| crystal | symmetry | system | method | remark | result |
|---|---|---|---|---|---|
| MgZnO2 | Pmc21 | Ca on Mg's site, an ordered alloy | HSE | - | only stable charge 0.00 e |
| H/Ge(100)-(2×1) with H-Ge-Ge-H dimers | - | etch step (*Ge)2GeI2 → the surface without it + GeI2(g) (GeI2 leaving; once the site has reacted with 1 HI), simulation box with 1.28 nm² in-plane area | transition-state theory on rev-vdW-DF2//r²SCAN+rVV10 | r2SCAN+rVV10 missed its lab check on barriers; the products lie above the transition state; the saddle may be that of another motion | log10 of the rate constant of crossing the barrier in s⁻¹ (25 °C) -5.1; log10 of the rate constant of crossing the barrier in s⁻¹ (250 °C) 3.1; log10 of the rate constant of crossing the barrier in s⁻¹ (600 °C) 7.6 |